DFT results

According to r²SCAN+rVV10, 1T-MoS2 (P-3m1) has a current spin polarization P (majority minus minority) of 0.00 %, a root mean square Fermi velocity of 4.46 10⁵ m/s, a minimum plasma energy ħω_p over all directions of 1.96 eV, an electron mean free path–resistivity product λρ_0 of 21.0 10⁻¹⁶ Ω m², a best-axis ρλ product of 16.0 10⁻¹⁶ Ω m² and a resistivity scaling figure of merit ρ_0 × λ (worst axis) of 55.3 10⁻¹⁶ Ω m². At the r²SCAN+rVV10 level, LiYMg18Se20 (P3m1) shows a net magnetization of 0.00 μ_B/atom. At the r²SCAN level, ScMnPd2(111) (P4/mmm, No. 123) shows a surface energy γ of 1.48 J/m². According to r²SCAN, ScNb3O6 (P-62m, No. 189) has a net magnetization of 0.00 μ_B/atom. At the r²SCAN level, BiRh3S6 (P-31c, No. 163) shows a net magnetization of 0.00 μ_B/atom. At the r²SCAN level, ZnAl2GeAs4 (I-42m, No. 121) shows a ΔE_f of -0.42 eV per atom. At the HSE06 level, InGa3N4 (Cm, No. 8) shows a phonon thermal conductivity in the direction of highest conductivity at 300 K from HSE06 Boltzmann transport calculations of 99.38 W/m·K. At the r²SCAN level, TiTaO4 (Cmm2, No. 35) (remark: the magnetic order is undecided) shows a net magnetization of 0.17 μ_B/atom. At the r²SCAN level, MgS (P42/mnm) (temperature: 300) shows a lattice thermal conductivity along [001] at 300 K obtained by solving the BTE with r2SCAN force constants of 26.16 W/m·K. At the an index that was given by hand level, L12 YIn3 (gap: HSE06, wavelength: 365, period: 100, width: 30, height: 150) (remark: with an index that was given by hand) shows an ER of the wire-grid polarizer (WGP) at 365 nm of 41.7 dB, a 365 nm transmittance as a wire-grid polarizer of 62 %, a Re(ñ) of the film at 365 nm of 3.47 and a film extinction coefficient at 365 nm of 2.45. In experiments on V2O3 (monoclinic, C2/c), the ordered moment is 1.2 μB (for V, neutron diffraction). At the r²SCAN level, V2O3 (Pbcn) shows a maximum local magnetic moment of 1.54 μ_B, a magnetisation μ_0M of 0.96 T, an absolute value of the spin polarization at E_F of 100 % and a magnetic energy difference ΔE = E_other − E_FM (lowest-energy other order) of 10 meV per magnetic atom. According to r²SCAN, Cs7Ag4 (C2/m, No. 12) has a net magnetization of 0.00 μ_B/atom. At the HSE06 with independent particles level, Pb2CrOsO6 (R-3, No. 148) (wavelength: 193) shows an α_HSE06(193 nm) of 87.82 per μm and a HSE06 high-frequency dielectric constant in the independent-particle approximation of 6.72. According to HSE06, LaNb3O6 (P63/mcm, No. 193) has a V/N of 13.4 Å^3/atom. According to r²SCAN, NaBiP2Se6 (P21, No. 4) has a ΔE_f of -0.44 eV per atom. At the r²SCAN+rVV10 level, the (310) facet of holmium orthovanadate (HoVO4) (I41/amd, No. 141) shows a surface energy γ of 1.01 J/m².